Computed values

r²SCAN predicts that RbAlI$_{4}$O$_{12}$ (space group C2, #5) has a volume of 16.1 Å3/atom.
HSE predicts that ScAgNiGa (space group F$\bar{4}$3m, #216) has a calculated energy band gap of 0.00 eV.
r²SCAN predicts that CuAg$_{5}$ (space group Cmmm, #65) has an enthalpy of formation of 0.06 eV atom⁻¹.
HSE predicts that LiZrRhSi (space group F-43m) has a calculated minimum direct band gap of 2.656 eV, an orientationally averaged effective hole mass (harmonic average) of 0.842 m0, a Hill-averaged shear modulus G$_{H}$ of 81.97 GPa, a polycrystalline Young's modulus (Hill) of 210.1 GPa, a C$_{11}$ of 234.1 GPa and a C$_{12}$ of 123.3 GPa.